At the SCAN+rVV10 level, S substituting for N (site 2 of 5) in In3Ga2N5 (Cm) (1 in 15) (remark: doubtful: it includes the strain energy of another functional's geometry) shows a substitution energy of 0.5 eV.
According to MACE-MPA-0 (machine-learned potential), a neutral gallium antisite on the iron site (Ga_Fe) in Ga2Fe2YC (P4/mmm) (24-site supercell, all Δμ = 0 relative to the elemental phases) has a defect formation energy of 2.0 eV.
At the r²SCAN level, a mercury-for-indium substitution (Hg_In) (site 2 of 2) in InKCl3 (R-3) (1 in every 8 substituted) shows a lattice constant a of 7.738 Å, a lattice constant c of 17.79 Å, a mean distance from the doped site to its 6 nearest neighbours of 2.981 Å and a change in volume per atom of -1.684 %.
According to GGA-PBEsol, a neutral Cu vacancy in Ba2CuAuO4 (P4/mmm) (32-atom cell) (remark: doubtful) has a net spin moment of the cell of 3.647 μB.
At the HSE level, the (010) Ga3NPAs surface (Imm2) (7.4-Å-thick slab) shows a theoretical band gap of 0.8 eV.
According to r2SCAN+rVV10, the (100) Sn3AuNi surface (P21/c) (13.1-Å-thick slab) has a work function of 4.6 eV.
At the PET-OMAD-S (machine-learned potential) level, Ga2PdIrLa (P4/nmm) (remark: doubtful: it relaxed to a cell whose proportions differ from the given one's by over 8%) shows an energy of formation of -0.8 eV/atom.
At the HSE level, a (100) film of Li5CuO4 (about 10 Å thick (on the ordered crystal's own axes), with K for the outermost Li) shows a theoretical band gap of 1.0 eV.